Simulation summary

formula & symmetry & method & remark & energy difference ΔE with respect to the P6/mmm arrangement having 50% dissimilar-atom pairs [meV per atom] \\
\hline
hexagonal ZnAl$_2$B$_6$ & P6$_3$/mmc, hexagonal & HSE & doubtful: it includes the strain energy of another functional's geometry & 5.864 \\